First-principles data

formula & symmetry & system & theory & remark & result & experiment \\
\hline
amorphous HfO2 with 6.7 OH per nm² & - & reaction O-H* + Ti(NMe2)4 → O-Ti(NMe2)3* + HNMe2 (Ti(NMe2)4 = tetrakis(dimethylamido)titanium), 1.19 nm² cell & ωB97M-V//r2SCAN+rVV10 & r2SCAN+rVV10 missed its lab check on barriers; includes a rearrangement of the surface; one patch of a glass that a learned potential made; other bonds change too & reaction barrier from the adsorbed state 0.22 eV & - \\
GeSi3 & P-4m2 & interstitial H, an ordered alloy & DD-RSH-CAM & a lower state may be missing; this method missed its lab check & (1+/1-) CTL above the VBM 0.53 eV; (1+/1-) CTL below the CBM 0.37 eV & - \\
adsorbed Ti(CH$_{3}$)Br$_{3}$ on Al-terminated Al$_{3}$Ti(110) & - & - & rev-vdW-DF2 & - & shortest Ti(adsorbate)–Ti(surface) bond length 2.76 Å; minimum bond length from adsorbed-species titanium to surface aluminum 2.78 Å; minimum bond length from adsorbed-species bromine to surface aluminum 2.50 Å; minimum bond length from adsorbed-species carbon to surface aluminum 2.14 Å; longest intra-adsorbate Ti-Br bond length 2.64 Å; r(Ti–C) within the adsorbate 2.35 Å & - \\
CsCl-type NiAl(110)–C–CsCl-type NiAl(110) junction with 6.9 C atoms per nm² & - & bottom-to-top order, close-packed directions parallel & r²SCAN & an idealized interface; a lower structure may exist & areal Bader charge density of the C -7.4 e/nm² & - \\
Te(SiMe3)2 adsorbed on α-cristobalite SiO2(101) with 4.9 single silanols per nm² & - & molecularly adsorbed at 0.61 per nm² & r2SCAN+rVV10 & - & minimum nonbonded Te(ads)···H(surf) distance 2.65 Å; largest Si-Te bond length change upon adsorption 0.019 Å & - \\
electron-induced cleavage of a free MoF$_{4}$(NH$_{2}$) molecule into neutral MoF$_{4}$, the NH$_{2}$⁺ fragment ion and 2 outgoing electrons & - & - & r2SCAN-D4//ωB97X-D3(BJ) & not checked against measurements & thermochemical threshold E$_{th}$(0 K) 14.22 eV & - \\
Rh & Fm-3m & - & RPBE & not checked against measurements & EPC constant λ 0.400; transport lambda from the Eliashberg transport spectral function, 2∫α²_trF(ω)/ω dω 0.425; ω$_{ln}$ (log-averaged phonon frequency) 20.0 meV & electron–phonon coupling constant = 0.27 (empirical, from tunnelling, Tc and specific heat) \\
Mo & Im-3m & solute In on the (110) surface, unreconstructed, with the step along [1-11], on the vicinal (5 4 -1) surface with terraces 11.5 Å wide, one In per 8.1 Å of step, with In attached to the step as an adatom & PBEsol & - & height relative to the unrelaxed step edge 0.08 Å; lateral offset from the unrelaxed step edge toward the lower terrace 2.58 Å; d$_{min}$(In-Mo) 2.82 Å & - \\
two-atom system of uncharged Cu and Ga in free space & - & lowest-energy spin-unrestricted solution found & scalar-relativistic r2SCAN & - & number of unpaired electrons (n$_{α}$ − n$_{β}$) at r = 0.6 Å 2; number of unpaired electrons (n$_{α}$ − n$_{β}$) at r = 0.7 Å 2; number of unpaired electrons (n$_{α}$ − n$_{β}$) at r = 0.8 Å 2; number of unpaired electrons (n$_{α}$ − n$_{β}$) at r = 0.9 Å 2; number of unpaired electrons (n$_{α}$ − n$_{β}$) at r = 1.1 Å 2; number of unpaired electrons (n$_{α}$ − n$_{β}$) at r = 1.2 Å 2 & - \\
surface reaction SiClF$_{2}$* → SiF$_{2}$* + Cl* on the Si-terminated IrSi(011) surface (axes b < a < c) & - & - & rev-vdW-DF2 & - & length of the breaking Si-Cl bond in the transition state 2.45 Å; absolute value of the transition-state imaginary frequency, frozen slab 73 1/cm; q$_{ads}$(TS), net Bader charge 0.05 e; zero-point energy contribution to the forward activation barrier -0.02 eV & - \\
Si(100)-(2×1):Cl with one Cl per dimer atom & - & etch step (*Si)2(*SiCl)SiCl + HCl(g) → (*Si)(*SiCl)SiCl2 + *SiH (HCl breaking the Si-Si back bond; biaxially strained by +2%), in-plane cell area of 1.23 nm² & HSE06-D3(BJ)//r2SCAN+rVV10 with a ωB97M-V cluster correction & r2SCAN+rVV10 missed its lab check on barriers & activation energy E$_{a}$ with respect to the adsorbed reactant state 1.67 eV; transition state energy E$_{TS}$ referenced to the free reactants 1.52 eV; E$_{a}$,rev 1.57 eV; ΔE‡_overall (maximum of E$_{j}$ − E$_{i}$ with state j after state i) 1.67 eV & - \\
a-InZnO (In:Zn = 1:2) & - & O atom (bonded to 4 Zn; 2.65 Å from the defect) at an O vacancy holding one H (charge -1; as H on metal; the missing O was bonded to 1 In and 3 Zn; nearest metals In at 1.9 Å, Zn at 1.9 Å, Zn at 2.3 Å, Zn at 2.4 Å and Zn at 3.6 Å) & r²SCAN & not checked against measurements; a learned potential made the glass; it may ionize in a larger cell; metals trap two of the electrons, and in HSE06 such forms are almost never as stable as charge +1; without the cell's charged background, about 0.2 eV higher per unit of positive charge; with the core hole its sign may differ & initial-state chemical shift of the O 1s binding energy from its mean in the defect-free film 0.33 eV; initial-state contribution to the O 1s binding energy shift, referenced to the same atom with no defect present -0.10 eV & - \\
shorted thin-film capacitor of wurtzite-structured AlN(0001) with O-terminated RuO$_{2}$(101) as top and bottom electrodes & - & film thickness 8 cation planes, misfit strain taken up by rutile RuO$_{2}$, no domain walls & r2SCAN+rVV10 & the same calculation in HSE06 missed its lab check; an electrode reconstructed; an interface reacted & n-type SBH (polarization away from the interface) 4.13 eV; Schottky barrier for electrons Φ$_{Bn}$ (P toward the contact) 2.74 eV; hole Schottky barrier height with polarization pointing away from the interface 0.76 eV; p-type SBH (polarization into the interface) 2.15 eV & - \\
amorphous InGaZnO$_{4}$ cooled from the melt at 3 K/ps & - & Ga atom (bonded to 4 O; 3.44 Å from the defect) at interstitial H (charge -1; as a hydroxyl; nearest metals In at 2.3 Å, Ga at 2.5 Å, In at 2.5 Å, Ga at 2.8 Å and Zn at 3.0 Å) & HSE06 on r2SCAN geometries & such values missed their lab check; a learned potential made the glass; metals trap two of the electrons, and in HSE06 such forms are almost never as stable as charge +1 & ⁷¹Ga quadrupolar coupling constant C_Q 21.3 MHz & - \\
4H-SiC & P6$_{3}$mc & Ni interstitial, 4H polytype, charge +1, spin 1/2, about Cs symmetry, nucleus: Si with 4 C at 1.85 to 2.00 Å and 1 Ni at 2.26 Å, 2.26 Å from the atom with the most spin & r2SCAN on HSE06 geometries & the isotropic part lacks core polarization & isotropic hyperfine constant a(²⁹Si) -2.93 MHz; b(²⁹Si) (A∥ = a + 2b) -5.27 MHz & - \\
bare C54-TiSi2(001) & - & N atom (in C8H24N4Ta; bonded to 2 C and Ta, and to Ti of the surface; one of 2 alike) of reacted Ta(NMe2)5 (split into C8H24N4Ta (on Si and Ti) and C2H6N (on Ti)), coverage 0.64 per nm² & RPBE ΔSCF on r2SCAN+rVV10 geometries & not checked against measurements; the thin slab distorts; the surface is metastable, as it has a lower form; other products may be lower & N 1s core-level shift (CLS) referenced to the average of the distinct N sites bonded to 2 C and Ta in a free Ta(NMe2)5 molecule, with the adsorbate-free substrate's work function added -0.88 eV & - \\
Ge-I & - & defect pair of an O interstitial and a substitutional S atom, at the measured lattice, charge 0, atom: O with 2 Ge at 1.77 to 1.81 Å, part of the defect & r2SCAN ΔSCF & such values missed their lab check; one k-point can split like atoms by about 0.3 eV & O 1s binding energy minus that of interstitial oxygen in charge state 0 0.30 eV; initial-state term of ΔE$_{B}$(O 1s) (reference: interstitial O, defect charge 0) 0.32 eV; final-state screening term in ΔE$_{B}$(O 1s) relative to O_i(q = 0) -0.02 eV & - \\
2H-WSe$_{2}$ & P6$_{3}$/mmc & Zn dopant on a W site, atoms exchanged with reservoirs of the pure elements & rev-vdW-DF2 with HSE06 band edges & not checked against measurements & defect formation energy at mid-gap 3.70 eV; most stable charge state with the Fermi level at midgap -1 e & - \\
Si_2O≡Si• defect near the interface of the Al-doped HfO$_{2}$/SiO$_{2}$/Si(001) stack & - & 0.5 Å into the Si from interface 1, the upper (001) face of Si against SiO2, total charge 0, reaction: Si• + H2 → Si-H + H & RPBE + transition-state theory with a kT/h prefactor & one path at one site in one model; the same calculation in HSE06 missed its lab check & log10(k$_{f}$/s⁻¹) with zero-point energy correction at 125 °C 1.1; log10(k$_{f}$/s⁻¹) with zero-point energy correction at 400 °C 6.2 & - \\
Ni$_{3}$Pb$_{2}$S$_{2}$ & R$\bar{3}$m & structure optimized with r2SCAN & PBEsol & - & v$_{F}$ (Fermi-surface average) 3.01 ×10⁵ m/s & - \\
cubic diamond (C) & - & defect pair of a H interstitial and a vacancy, charge 0, spin 3/2, about C3v symmetry, nucleus: C with 4 C at 1.49 to 1.55 Å, 1.49 Å from the atom with the most spin, mean of 3 alike & r2SCAN on HSE06 geometries & a state with opposed spins is lower; not HSE06's ground state; in a test radical the isotropic part was over 25% off the all-electron value & A$_{iso}$(¹³C) -7.28 MHz; b(¹³C) (where A∥ = a + 2b) 1.04 MHz & - \\
an isolated pair of neutral B and As atoms & - & lowest electronic state found, relative to the separate atoms & scalar-relativistic MP2 & not checked against measurements & potential energy of interaction with the atoms 1.4 Å apart 1.001 eV; potential energy of interaction with the atoms 1.5 Å apart -0.975 eV; potential energy of interaction with the atoms 1.6 Å apart -2.051 eV & - \\
one Ir adatom on freestanding monolayer h-BN with a single V_B, in-plane lattice expanded by 2% biaxially & - & - & rev-vdW-DF2 on r2SCAN+rVV10 geometries & the same calculation in r2SCAN+rVV10 missed its lab check & binding energy at the most stable site, relative to the free atom (positive = bound) 9.68 eV; energy of the transition state for crossing the sheet, with the free atom as zero -8.00 eV; ΔE at the most stable site, relative to an adatom on the defect-free sheet -8.56 eV; energy relative to an adatom on the pristine sheet at the transition state for passing through -6.88 eV & - \\
layered hexagonal (held flat) GaN with Lu on 16.7% of the cation sites & - & clamped to the wurtzite phase's (0001) plane at +1% biaxial strain, one quasi-random Ga40Lu8N48 cell & r²SCAN & not checked against measurements & cell length a 3.305 Å; lattice parameter c 4.989 Å & - \\